Simulation summary

## SiCl4/NiSi2(111) (Si termination, CH2CHCH2 precoverage 5.2 nm⁻²), cell cross-section 1.15 nm^2
rev-vdW-DF2 results
remark: the surface itself rearranges; the layer has a lower arrangement that the search missed; the search may have missed a lower arrangement of the layer
chlorine–silicon bond length in the adsorbate: 2.04 Å

## rutile SnO2(110) hydroxylated with 4.7 terminal + 4.7 bridging OH nm⁻², with 4.7 OH nm⁻² exchanged for Br, reaction OH(surface) + HBr(g) → Br(surface) + H2O(g), 1.29 nm^2 surface supercell
rev-vdW-DF2//r2SCAN+rVV10 results
remark: not checked against measurements; sensitive to the slab's thickness
average reaction energy from zero to this coverage: -0.27 eV
mean ΔE_rxn from 2.3 nm⁻² up to this coverage: -0.13 eV

## α-cristobalite SiO2(101) with 4.9 single silanols per nm², C atom (in C6H15HfN2; bonded to 3 H and N; one of 2 alike) of the adsorbed product of the step O-Hf(NEtMe)3* → O-Hf(NEtMe)(NMeCHMe)* + HNEtMe (earlier: Hf(NEtMe)4 binds at O-H and loses NEtMe as HNEtMe), coverage 0.61 per nm²
PBEsol ΔSCF on r2SCAN+rVV10 geometries results
remark: not checked against measurements; the product may have lower forms
core-level C 1s binding-energy shift relative to C bonded to 3 H and N in gaseous Hf(NEtMe)4, a mean over 4 such atoms: -0.24 eV

## the reaction Co(cyclo[C(CHCH3)CHCHCHCH])(EtCp)* → Co(EtCp)* + cyclo[C(CHCH3)CHCHCHCH]* on Co(0001)
RPBE//rev-vdW-DF2 results
remark: an adsorbate's ring lies on the surface, and has nearly left its metal
ETS − EIS, with the adsorbed reactant as initial state: 1.06 eV

## monoclinic HfO2 (P21/c), Mg on Hf's site next to Ti on Hf's site, net spin 0 μB at charge -2 and 1 μB at charge -3
HISS results
remark: the pair isn't bound at some charges; the host also self-traps holes; such values missed their lab check
vertical photoluminescence energy for hole capture at charge -3: 3.41 eV
vertical photoionisation energy for hole release from charge state -2: 5.78 eV

## the reaction AlH2(acac)* → AlH2* + acac* on Al-terminated NiAl(100), acac: acetylacetonate
r2SCAN+rVV10//rev-vdW-DF2 results
remark: the same calculation in rev-vdW-DF2 missed its lab check
apparent activation barrier, referenced to the gas-phase reactant: -3.00 eV

## SiO2 on Si3N4, O atom (bonded to 2 Si at 1.61 to 1.62 Å with an angle of 130°; 4.6 Å from the defect's centre; 1.6 Å into the amorphous SiO2 from the interface) at an O vacancy (charge 0; 0.2 Å into the amorphous SiO2 from the interface) in a stack
PBEsol ΔSCF on HSE06 geometries results
remark: atoms' shifts narrowly missed their lab check; one small model of the interface
ΔEB(O 1s) referenced to the average line position inside the a-SiO2 layer without the defect: -0.39 eV
O 1s initial-state shift with respect to the average binding energy in the interior of the amorphous SiO2 without the defect: -0.04 eV
O 1s CLS, screening part (ref. mean line inside defect-free a-SiO2): -0.35 eV

## F-substituted rutile GeO2 (P42/mnm) ([F] = 1.5×10²¹ cm⁻³, 2.08% of O sites), periodically repeated neutral dopants, lattice constants fixed at the undoped r2SCAN values, no SOC
LAK on r2SCAN geometries results
remark: not checked against measurements
penetration of the Fermi level into the conduction band of the impurity-free host with as many electrons in a uniform positive background: 1.265 eV